{"compound": "α-cristobalite SiO2(101) surface with a single-silanol density of 4.9 nm⁻²", "system": "reaction O-Mo(NMe2)3* + H2O → O-Mo(NMe2)2(OH)* + HNMe2 (co-reactant's ligand exchange; following O-H* + Mo(NMe2)4 → O-Mo(NMe2)3* + HNMe2; the grafted Mo is bonded to one O of the surface), 1.63 nm² supercell", "method": "r2SCAN+rVV10", "remark": "not checked against measurements", "adsorption energy prior to reaction, negative for binding [eV]": -0.67, "overall reaction energy, from separated reactants to separated products [eV]": 0.10}
{"compound": "BaTiO3 perovskite", "system": "monoclinic Cm-phase film, (111) orientation, biaxial strain of +2%", "method": "r2SCAN+rVV10", "remark": "not checked against measurements", "strain-induced energy change ΔE from the zero-stress state [meV per formula unit]": 45.0, "avg. in-plane stress (tensile +, compressive −) [GPa]": 5.3}
{"compound": "pristine rhodium (111) substrate", "system": "N atom (bonded to 2 C and Sn; one of 2 alike) of intact adsorbed Sn(NMe2)4, areal coverage of 1.01 per square nanometer", "method": "RPBE ΔSCF on r2SCAN+rVV10 geometries", "remark": "its lab check passed, but had no case like this; partly dissociated, with a bond stretched by over 18%; at best metastable, as a reacted form is lower", "N 1s core-level binding energy (CLBE, Fermi-level reference, aligned to one measured peak) [eV]": 397.19}
{"compound": "the gas-phase ligand exchange Ni(CH2CHCH2)Cp + AlI3 → NiCpI + Al(CH2CHCH2)I2", "method": "ωB97M-V//ωB97X-D3(BJ)", "remark": "not checked against measurements; spin-contaminated", "enthalpy change at 298 K from the separated reactants to the singlet activated complex of step 1 of 2 [kJ/mol]": -27.7}
{"compound": "InGaZnO4 (amorphous, low density, 5.24 g/cm³)", "system": "O atom (bonded to 2 In and 1 Ga; 2.86 Å from the defect) at an O vacancy holding one H (charge +1; as H on metal; the missing O was bonded to 2 In and 1 Ga; nearest metals In at 2.0 Å, Ga at 2.0 Å, In at 2.1 Å, Ga at 3.0 Å and In at 3.5 Å)", "method": "HSE06 on r2SCAN geometries", "remark": "such values missed their lab check; a learned potential made the glass", "¹⁷O quadrupole coupling constant (C_Q) [MHz]": 3.38}
{"compound": "layered hexagonal (held flat) Al0.67Sc0.33N with Gd on 8.33% of the cation sites", "system": "stress-free, one quasi-random Al28Sc16Gd4N48 cell", "method": "r2SCAN+rVV10", "remark": "not checked against measurements", "a-axis lattice parameter [Å]": 3.490, "lattice constant c [Å]": 4.396}
{"compound": "Nb adatom on pristine freestanding monolayer h-BN", "method": "HSE06+rVV10 on r2SCAN+rVV10 geometries", "remark": "not checked against measurements; assumes that the spin changes freely", "barrier to cross the sheet from its landing position [eV]": 5.20}
{"compound": "freestanding (111)-oriented monoclinic HfO2 (P21/c) thin film with a thickness of 3 cation layers", "system": "2 F in place of one O, substitution density 4 per 49 Å² on each surface", "method": "HSE06 on r2SCAN+rVV10 geometries", "remark": "not checked against measurements", "surface energy γ (mean of both faces, relative to the crystal and free HF and H2O at 0 K) [J/m^2]": -0.7, "excess energy over the bulk monoclinic (P21/c) polymorph and free HF and H2O molecules at 0 K [meV per cation]": -329.9, "oxygen-to-fluorine substitution energy of the bare film per O replaced by 2 F (reactant HF, byproduct H2O, negative if favorable) [eV]": -1.503, "unsigned vacuum potential jump ΔV_vac between opposite faces [eV]": 0.00, "change in ionization potential relative to the bare film (from the bulk VBM, averaged over both surfaces) [eV]": 2.54}
{"compound": "cubic gallium arsenide", "system": "Zr(Ga) defect, under the most favourable growth conditions for the dopant, Δμ_Zr = -1.85 eV and Δμ_Ga = -0.08 eV relative to the elemental phases", "method": "r2SCAN with HSE06 band edges", "remark": "not checked against measurements", "defect formation energy of the +1 charge state for EF at the valence band edge [eV]": 1.60, "defect formation energy of the 0 charge state for EF at the valence band edge [eV]": 2.66, "defect formation energy of the -1 charge state for EF at the valence band edge [eV]": 4.25, "defect formation enthalpy with the Fermi energy at midgap [eV]": 2.28}
{"compound": "pristine copper (111) substrate", "system": "N atom (bonded to H, N and C, and to Cu of the surface) of intact adsorbed MeNHNH2, areal coverage of 1.14 per square nanometer", "method": "r2SCAN on r2SCAN+rVV10 geometries", "ground-state q_Bader(N) [e]": -0.80, "atoms-in-molecules (AIM) charge on N with the core vacancy present and its charge counted [e]": -0.93, "Bader electrons gained by the adsorbate upon core-hole creation (overestimates the charge transfer)": 0.53}
{"compound": "dissociation of adsorbed SiH2CH3 into adsorbed SiHCH3 and H on Mo(110)", "method": "rev-vdW-DF2", "remark": "this method missed its lab check", "transition-state energy relative to the adsorbed reactant [eV]": 0.07}
{"compound": "the aqueous cleavage of the Si-N bond of Si(OH)3-NHSi(CH3)3 (a cluster model of SiCN) by acid hydrolysis with H3O⁺", "system": "3 further explicit waters, etchant at 1 mol/L, an alternative to the lowest path found, associative path", "method": "r2SCAN-D4/SMD//B3LYP-D4", "remark": "this method missed its lab check; the vibrations don't confirm a saddle; ωB97M-V's Si-N barriers are far below those from measured etch rates", "ΔG‡(25 °C, largest rise from reactants or any earlier minimum) [kJ/mol]": 32.9}
{"compound": "AlN with 41.7% cation-site Sc doping in the layered-hexagonal (h-BN-type) phase, layers held planar", "system": "0% biaxial strain relative to the wurtzite phase's (0001) plane, one Al28Sc20N48 SQS cell", "method": "r2SCAN+rVV10", "remark": "not checked against measurements", "energy above the wurtzite film [meV per formula unit]": 169.6}
{"compound": "V_N defect in the interface region of Si3N4 on Si(001)", "system": "d = 0.2 Å from interface 2 into a-Si3N4, local coordination 3 × Si", "method": "HISS", "remark": "one site in one model; the same calculation in HSE06 missed its lab check", "energy of the 0/-1 charge transition level above the valence-band maximum of silicon [eV]": 0.98}
{"compound": "gas-phase dissociative ionization e⁻ + GeMe3(OtBu) → GeMe3 + OtBu⁺ (rearranged) + 2 e⁻", "method": "PBE0-D3(BJ)//ωB97X-D3(BJ)", "remark": "not checked against measurements", "thermochemical threshold Eth(0 K) [eV]": 9.73}
{"compound": "Mo(NH2)Br2 adsorbed on Mo/N-terminated β-Mo2N(001)", "method": "rev-vdW-DF2", "remark": "some starts fell apart, so it may be short-lived", "intramolecular N–H bond length of the adsorbed species [Å]": 1.02}
{"compound": "an interstitial O2 molecule in amorphous In-Ga-Zn oxide (In:Ga:Zn = 2:1:1)", "system": "at a site beside a void where it rests at charge 0 as a triplet O2 molecule, with O bonded to no metal, and O bonded to Zn at 2.49 Å", "method": "HSE06 (relaxed in HSE06)", "remark": "a learned potential made the glass; not checked against measurements, and a related check on crystals missed; one site in one model", "transition level ε(0/2-) measured down from the CBM [eV]": 0.46, "transition level ε(0/-) measured down from the CBM [eV]": 0.66, "transition level ε(-/2-) measured down from the CBM [eV]": 0.27}
{"compound": "clean, 2×1-reconstructed (001) face of silicon", "system": "band of the scissor of GeH2 bonded to Ge (mixed with the scissor of GeH2 bonded to Ge and Si; one mode per cell) at the reacting site after the step Ge2H6(g) → Ge2H5* + H* (at neighbouring atoms of two dimers in one row (bare Si and bare Si)), 2.4 nm² surface cell", "method": "rev-vdW-DF2", "remark": "not checked against measurements; the product may have lower forms", "IR intensity per cell with the field normal to the surface [km/mol]": 2.1}
{"compound": "the reaction CH3C(C)C(CH2)CH2* → CH3C(C)C(CH)CH2* + H* on Ru(10-15)", "method": "optB88-vdW//rev-vdW-DF2", "remark": "not checked against measurements", "ΔE of reaction with adsorbates at infinite separation [eV]": 0.42}
{"compound": "clean monoclinic WO3(001)", "system": "ordered monolayer of the sulfonic acid C6H6O3S (R-SO3H → RSO3* + H*, R = phenyl, H* on a surface anion)", "method": "r2SCAN+rVV10 on rev-vdW-DF2 geometries", "remark": "this kind of calculation missed its lab check; at one density or more, protons moved, so the layer isn't quite the equation's product", "grafting density that minimizes the energy per molecule (candidates 1.84 and 3.69) [molecules/nm²]": 3.69}
{"compound": "diamond (carbon)", "system": "Nb(C) defect, most stable configuration of each charge state", "method": "HSE06", "transition level ε(+/0) measured from the VBM [eV]": 2.49, "pressure coefficient of ε(+1/0) − EV [meV/GPa]": 4, "linear pressure coefficient of E_CBM − ε(+1/0) [meV/GPa]": 1}
{"compound": "gas-phase dissociation Ta(iPr)F4⁺ → TaF4 + iPr⁺", "method": "ωB97M-V//ωB97X-D3(BJ)", "remark": "not checked against measurements", "energy change on dissociation at 0 K [eV]": 0.95}
{"compound": "electron-induced dipolar dissociation of gaseous TiCl3(O2CH) into Cl⁻ and TiCl2(O2CH)⁺", "method": "B2GP-PLYP-D3(BJ)//ωB97X-D3(BJ)", "remark": "not checked against measurements", "thermochemical threshold Eth(0 K) [eV]": 8.03}
{"compound": "HF + Zn(OH)(OIn(OH)2(H2O))(H2O)2 = In(OH)3(H2O) + ZnF(OH)(H2O)2 (aqueous, left to right)", "system": "1 M in pure H2O, no dissociation, no explicit solvent waters", "method": "PBE0-D3(BJ)/SMD//B3LYP-D4", "remark": "checked against only a few measurements; the continuum hydrates HF too weakly", "G(products) − G(reactants) at 25 °C [kJ/mol]": 12.3}